DFT results

PBEsol + Boltzmann transport with a constant mean free path gives La10Si8O3 (space group #191) (r2SCAN-relaxed structure) (remark: the same calculation in r2SCAN missed its lab check) an ordinary R_H at 295 K (H ∥ a, low-field limit, negative if electron-like) of -1.93 ×10⁻¹⁰ m³/C, an ordinary weak-field Hall coefficient at 295 K with the field along the c axis (negative for electron-like carriers) of 0.786 ×10⁻¹⁰ m³/C and a directionally averaged low-field Hall coefficient R_0 at T = 295 K of -1.02 ×10⁻¹⁰ m³/C. optB88-vdW//rev-vdW-DF2 predicts that CH3C(C)CH3 adsorbed on Mo/N-terminated β-Mo2N(001) (remark: the same calculation in rev-vdW-DF2 missed its lab check) has a formation energy relative to CH4(g) and H2(g) of 2.31 eV. RPBE//r2SCAN+rVV10 gives the etch step (*O)Si(CH3)3 + HF(g) + NH3(g) → *OH + NH3(g) + SiF(CH3)3(g) (HF breaking the last Si-O back bond, with NH3 as the proton's relay) on hydroxylated α-cristobalite SiO2(101) (4.9 OH/nm², single silanols) (A_cell = 1.63 nm²) (remark: r2SCAN+rVV10 missed its lab check on barriers; a higher saddle may lie on the way; a lower path may exist; other bonds change too; the saddle covers only a later part of the step) a reaction barrier measured from the adsorbed initial state of 1.50 eV, a relative TS energy (separated reactants = 0) of 0.65 eV and an overall barrier height (greatest energy of any state above any preceding one, desorption steps included) of 1.50 eV. r2SCAN on r2SCAN+rVV10 geometries predicts that intact adsorbed MeSH on clean Co(0001) surface (at a coverage of 1.19/nm²) (remark: at best metastable, as a reacted form is lower) has a work function after adsorption of 3.74 eV. HSE06 gives ferroelectric ZrO2 (space group Pca2_1) with yttrium on 12.5% of the cation sites filling contiguous a-normal cation layers in succession and compensated by vacancies on 3.12% of the oxygen sites (fully relaxed Zr28Y4O62 supercell) (remark: not checked against measurements; the polar phase is strongly distorted) an a of 5.258 Å, a cell parameter b of 5.109 Å and a lattice parameter c of 5.117 Å. RPBE//rev-vdW-DF2 gives the reaction Rh(cod)(Cp)* + O* → Rh(cyclo[CH2CH2CHCHCH2CHCHCH])(Cp)* + OH* on Rh(111) (cod: 1,5-cyclooctadiene) (remark: this method puts whole depositions too far uphill; a bond is so stretched that an adsorbate may be little more than its pieces) a reaction energy relative to isolated adsorbed species, without coadsorbate interactions of 0.03 eV. HSE06 on r2SCAN geometries gives Si3Ge:Bi (P-4m2, [Bi] = 7.5×10²⁰ cm⁻³, 6.25% of Ge sites) (chemically ordered alloy, periodic neutral impurities, r2SCAN lattice of the undoped host, spin-orbit coupling neglected) (remark: not checked against measurements) an energy of the conduction valley at 0.33 of the way from Γ to Z relative to the band edge (undoped host) of 0.179 eV and a change on doping in the energy of the conduction valley at 0.33 of the way from Γ to Z relative to the band edge of 0.132 eV. r2SCAN gives a Si interstitial defect in trigonal YOF a Q_Bader(Si), q = +2 of 1.81 e, a Q_Bader(Si), q = 0 of 0.72 e and a Q_Bader(Si), q = -2 of -0.65 e. a mean-field microkinetic model on rev-vdW-DF2 (worse than guessing on published processes) predicts that NiAl deposition on NiAl(110) (mixed Al/Ni termination) by two-step Ni(CH2CHCH2)2–Al(CH3CH(CH2)CH3)3 thermal ALD cycles (doses: 10 Pa for 2 s then 100 Pa for 10 s, with 5 s purges) (remark: this model missed its lab check; growth from the precursor alone may be false; the model has no sink for the precursor's carbon, so any that stays limits growth; growth, off the film's composition, with solid C favoured; the co-reactant alone keeps depositing its own metal) has a net areal density of Al atoms added per cycle at 300 °C of 22 atoms/nm² and a net areal density of Ni atoms added per cycle at 300 °C of 3.9 atoms/nm². r2SCAN gives the recoil ejection of SiF2 from the surface of surface formed when 10.2 F atoms per nm² are added to clean Si(100) with p(2×2) dimer buckling (COM kick to SiF2 along the outward normal, 2 Si-Si bonds to slab, group's Si at depth 1.49 Å from topmost atom, A_cell = 1.18 nm², T = 0 K) (remark: this method missed its lab check on differences between elements' cohesive energies) an unrelaxed removal energy of neutral SiF2 (all atoms fixed) of 3.45 eV. PBEsol on r2SCAN geometries predicts that Zn substituting for Al in TiAl3 (space group #139) (lowest-energy inequivalent site, rich limits bounded by the elemental phases or spontaneous vacancy formation, competing compounds not considered) (remark: not checked against measurements) has a heat of solution of bulk zinc at the Ti-rich limit of -0.07 eV and a heat of solution of bulk zinc at the Al-rich limit of 0.47 eV. binary-encounter-Bethe (BEB) theory on Hartree-Fock orbitals with an ωB97M-V threshold gives gaseous PtBr3 (name: platinum tribromide) (remark: not checked against measurements; Hartree-Fock's electronic state may differ from DFT's) a rate coefficient for ionization by electron impact (Maxwell–Boltzmann distribution, k_BT_e = 2 eV) of 4.1e-16 m³/s, a rate coefficient for ionization by electron impact (Maxwell–Boltzmann distribution, k_BT_e = 3 eV) of 3.6e-15 m³/s, a rate coefficient for ionization by electron impact (Maxwell–Boltzmann distribution, k_BT_e = 5 eV) of 2.4e-14 m³/s and a rate coefficient for ionization by electron impact (Maxwell–Boltzmann distribution, k_BT_e = 10 eV) of 1.2e-13 m³/s. r2SCAN on r2SCAN+rVV10 geometries gives one He atom in hydrogenated amorphous carbon (a-C:H) with 36% H (modelled as C96H54) (at one cell's bottleneck, in a ring of 21 C atoms, centred 1.48 Å from the nearest atom of the undisturbed glass, closest contact He to H 1.77 Å) (remark: not checked against measurements; the glass is a bond-switching model) an activation energy of permeability (peak of the lowest-barrier path across the glass, gas-phase reference) of 0.52 eV and an activation energy for diffusion, from the most stable site to the top of the easiest path through the glass of 0.52 eV. DD-PBE0 on HSE06 geometries gives Sb substituting for N in GaN (charge +1, spin 1/2, about C1 symmetry, nucleus: Ga with 4 N at 1.92 to 1.96 Å, 5.01 Å from the atom with the most spin) a ⁶⁹Ga quadrupole coupling constant of -11.8 MHz and a Voronoi atomic spin population ρ of 0.007 electrons. r2SCAN predicts that polar orthorhombic (Pca21) Hf0.5Zr0.5O2 with Sc on 6.25% of the cation sites and compensating vacancies on 1.56% of the O sites ((001) thin film, in-plane biaxial strain -2%, one Hf15Zr15Sc2O63 quasirandom supercell, homogeneous ferroelectric switching along the Pbcm path in which O²⁻ penetrates the cation planes) (remark: not checked against measurements) has an activation barrier for ferroelectric switching of 143.0 meV per formula unit, an E_reversed − E_initial (dopants fixed in place) of 2.4 meV per formula unit and a P_s along c (ΔP/2) of 66.5 μC/cm2. r2SCAN gives an O atom (bonded to 1 In, 1 Ga and 2 Zn; 3.15 Å from the defect) at interstitial H (charge -1; as a hydroxyl; nearest metals Zn at 2.4 Å, Zn at 2.5 Å, In at 2.5 Å, Zn at 2.5 Å and In at 2.9 Å) in amorphous 5:1:6 indium-gallium-zinc oxide (remark: not checked against measurements; a learned potential made the glass; metals trap two of the electrons, and in HSE06 such forms are almost never as stable as charge +1; includes a lasting rearrangement of the glass; without the cell's charged background, about 0.2 eV higher per unit of positive charge; with the core hole its sign may differ) an O 1s binding energy shift in the initial-state approximation, relative to the O mean in the pristine film of 0.12 eV and an initial-state oxygen 1s core-electron binding energy minus that of the same atom without the defect of -0.06 eV. ωB97M-V//ωB97X-D3(BJ) gives the exit-channel complex of the gas-phase ZrF4 + Al(C2H5)3 → Zr(C2H5)F3 + Al(C2H5)2F ligand exchange (in the singlet electronic state) (remark: not checked against measurements) an enthalpy minus the summed enthalpies of the isolated reactants, all at 298 K of -135.7 kJ mol⁻¹. ωB97M-V/C-PCM//B3LYP-D4 predicts that aqueous Si–O scission in a Si(OSiH3)2F-OSiH3 cluster used to model SiO2 (H2O as the attacking species, ethylenediamine as the promoter) (associative attack at 1 molar etchant, with 3 more water molecules included explicitly) (remark: this method missed its lab check) has a ΔG‡ at 25 °C (maximum rise in G from the reactants or any prior minimum) of 45.1 kJ mol⁻¹ and a log10 k (Eyring, per bond, k in s⁻¹, 25 °C, 1 M etchant) of 4.9. DD-RSH-CAM predicts that Li substituting for Ga in β-Ga2O3 (4i lattice site, nearest-neighbour shell of 4 O atoms, mean separation 1.85 Å) (remark: this charge state isn't settled) has a closest lithium–oxygen distance, charge state +4 of 1.83 Å, an off-center displacement of Li (charge state +4) of 1.35 Å, a closest lithium–oxygen distance, charge state +3 of 1.74 Å, an off-center displacement of Li (charge state +3) of 1.33 Å, a closest lithium–oxygen distance, charge state +1 of 1.82 Å and an off-center displacement of Li (charge state +1) of 0.21 Å. HSE06 on r2SCAN geometries predicts that a Ga atom (bonded to 5 O; 3.18 Å from the defect) at an O vacancy holding one H (charge -1; as H on metal; the missing O was bonded to 1 Ga and 3 Zn; nearest metals Ga at 1.6 Å, Zn at 1.6 Å, Ga at 2.0 Å, Ga at 3.2 Å and Ga at 3.3 Å) in amorphous 1:3:2 indium-gallium-zinc oxide (remark: such values missed their lab check; a learned potential made the glass; it may ionize in a larger cell; metals trap two of the electrons, and in HSE06 such forms are almost never as stable as charge +1) has a quadrupole interaction constant C_Q of the ⁷¹Ga nucleus of 18.0 MHz. LDA predicts that polar orthorhombic (Pca21) ZrO2 with Al on 6.25% of the cation sites and compensating vacancies on 1.56% of the O sites (zero stress, one Zr30Al2O63 special quasirandom structure (SQS)) has a one third of the trace of the static dielectric tensor at fixed strain of 31.0, a κ along the long axis a (static, fixed strain) of 21.4, a static dielectric tensor component ε_22 at constant strain of 27.8 and an ε_33^S (static, polar axis c) of 43.7. r2SCAN+rVV10 gives HfO2, polar orthorhombic phase (Pca21) (single-domain (001) epitaxial film at +3% in-plane biaxial strain, 1 ∥ long axis, 3 ∥ polarization defined relative to the fluorite phase) (remark: not checked against measurements) an effective thin-film piezoelectric coefficient d33,f (substrate-clamped, along the surface normal) of -7.05 pm/V. r2SCAN+rVV10 gives an adatom of H on free-standing monolayer 2H-MoS2 (remark: not checked against measurements) an E_form (neutral, from H2 gas) of 1.57 eV. B2GP-PLYP-D3(BJ)//ωB97X-D3(BJ) predicts that electron-induced dipolar dissociation (DD) of an isolated Hf(OH) molecule into Hf⁺ and [OH]⁻ (remark: not checked against measurements; an atom's spin-orbit lowering may be too small) has a thermochemical onset at 0 K of 10.44 eV.